Calculated properties

According to rev-vdW-DF2, the reaction HfCp2N* → HfCpN* + (Cp)* on Hf/N-terminated HfN(100) has a Hf-C distance in the transition state (breaking bond) of 3.08 Å, a magnitude of the transition state's imaginary frequency (rigid slab) of 92 cm-1, a net Bader charge on the adsorbate in the transition state of -1.24 e and a zero-point correction to the forward barrier of 0.02 eV.